DFT-HSE06 gives ZnMgK2F6 [Fm-3m, #225] a theoretical direct gap Eg^dir of 8.35 eV.
DFT-HSE06 predicts that AgCuP2S2 [P21/m] has a theoretical direct gap Eg^dir of 0.82 eV and a theoretical electronic band gap Eg with SOC included of 0.57 eV.
DFT-HSE06 gives W2Y2O9 [P2_1/c, #14] a theoretical direct gap Eg^dir of 4.69 eV and a theoretical electronic band gap Eg with SOC included of 4.67 eV.
DFT-HSE06 gives Cu5(NH3)4(CN)6 [P21/c] a theoretical direct gap Eg^dir of 3.04 eV.
DFT-HSE06 gives high-temperature hexagonal barium aluminate a theoretical direct gap Eg^dir of 5.77 eV. In experiments on BaAl2O4 (P63), the band gap is 5.8 eV (approximate).
DFT-HSE06 predicts that La2ZnO4 [P42/ncm] has a theoretical direct gap Eg^dir of 3.10 eV.
DFT-HSE06 gives LTT CoLa2O4 a theoretical direct gap Eg^dir of 3.27 eV, a ρ_calc of 6.85 g/cm^3 and an energy relative to competing phases of 41 meV/atom.
DFT-HSE06 gives Ga2S3 [R-3m] a theoretical direct gap Eg^dir of 1.44 eV. In the lab, Ga2S3 (Cc) shows a band gap of 3.2 eV.
DFT-HSE06 predicts that Bi2GeO5 [Cmc2_1, #36] has a theoretical direct gap Eg^dir of 3.84 eV and a theoretical electronic band gap Eg with SOC included of 3.44 eV. In the lab, Bi2GeO5 (orthorhombic, Cmc21) shows an optical gap of 3.35 eV (powder, nanostructure, from absorption edge near 370 nm, nanosheet microflowers, UV-vis diffuse reflectance).
DFT-HSE06 gives Bi4O3(BO3)2 [P21/c] a theoretical direct gap Eg^dir of 4.00 eV and a theoretical electronic band gap Eg with SOC included of 3.53 eV. Experiment gives it a band gap of 3.02 eV.
DFT-HSE06 gives Zr3Zn2O8 [P4_332, #212] a theoretical direct gap Eg^dir of 5.11 eV, a ρ_calc of 5.30 g/cm^3 and an energy relative to competing phases of 71 meV/atom.
DFT-HSE06 gives Cu2CdSiS4 [I-42m] a theoretical direct gap Eg^dir of 2.33 eV and a theoretical electronic band gap Eg with SOC included of 2.31 eV. In the lab, Cu2CdSiS4 (orthorhombic, Pmn21) shows a band gap of 2.45 eV. In the lab, Cu2CdSiS4 (wurtz-stannite, Pmn21) shows a band gap of 2.45 eV (300 K, indirect).